* YNi7O12 (Im-3): r²SCAN+U CIE L* 57, CIE 1976 a* coordinate 6, CIELAB yellow-blue coordinate b* -4, CIELAB chroma C* 7
* Y3Pd3Ga (C2/m): r2SCAN meta-GGA CIE L* 77, CIE 1976 a* coordinate 2, CIELAB yellow-blue coordinate b* 10, CIELAB chroma C* 10
* Ti5InSb2 (I4/mcm): r2SCAN meta-GGA CIE L* 73, CIE 1976 a* coordinate 1, CIELAB yellow-blue coordinate b* 4, CIELAB chroma C* 4
* Rh2Ta9S6 (P-62m): r2SCAN meta-GGA CIE L* 75, CIE 1976 a* coordinate 3, CIELAB yellow-blue coordinate b* 1, CIELAB chroma C* 4